Calculated properties

* RbLuSe2 [R-3m], (11-20) surface, 4.2 Å film: DFT (PBE) average nearest-neighbor distance ⟨d_NN⟩ 2.897 Å, slab thickness between the outermost nuclei 2.657 Å, shortest interatomic distance 2.683 Å
* RuRh₂ [P3̄m1]: PET-OMat-S (machine-learned potential) cell volume per atom 14 Å3/atom